Simulation summary

| crystal | symmetry | functional | result |
|---|---|---|---|
| AlWFe2 | Fm-3m, #225 | r²SCAN | volume per atom 13 Å³/atom |
| Hg2TeI | Cmcm, #63 | HSE06 | computed min. direct gap 1.85 eV |
| LiCrO5S | P-1, #2 | r²SCAN+U | maximum on-site magnetic moment 2.25 μ_B; magnetization 0.00 T; lowest energy among non-FM spin configurations, referenced to FM -37 meV per magnetic atom |
| TcSc2O5 | C2/c, #15 | r²SCAN | theoretical density 4.72 g/cc; formation energy with respect to competing phases 33 meV/atom; cohesive energy 6.57 eV per atom |